Compound & Space group & System & Theory & Remark & IP [eV] \\
\hline
1T-VBr$_2$ & - & sheet, 2 layers & HISS & not the ground state & 7.3 \\
FeSeS & P2$_1$/c & (010) face, 11.0 Å film & TASK & - & 4.7 \\
WSi3C4 & Cm & (010) surface, 4.6 Å film & PBEsol & - & 4.9 \\
low-cristobalite AlPO$_4$ & - & (110) face, 5.1 Å film & LAK & - & 8.9 \\